XeF2 adsorbed on bare Ru(0001), coverage 0.99 per nm², reacted: split into Xe (on Ru) and 2 × F (on Ru), 2 Xe-F bonds opened by vdW-DF2 -> shortest bond from adsorbate F to surface Ru 2.29 Å
atomic fluorine adsorbate on unpassivated RuO2(110), coverage of 0.85 × 10¹⁴ cm⁻² by vdW-DF2 -> shortest bond from adsorbate F to surface Ru 1.93 Å